Computed values

optB88-vdW//rev-vdW-DF2 predicts that the reaction CH* → C* + H* on Mo(321) (remark: the same calculation in rev-vdW-DF2 missed its lab check) has an energy barrier for the surface reaction from the adsorbed initial state of 0.80 eV. optB88-vdW//rev-vdW-DF2 gives CH3C(CH3)NCCH3(a) → CH3C(CH2)NCCH3(a) + H(a) on the Si-terminated (111) face of CoSi2 (remark: the same calculation in rev-vdW-DF2 missed its lab check) an energy barrier for the surface reaction from the adsorbed initial state of 0.93 eV.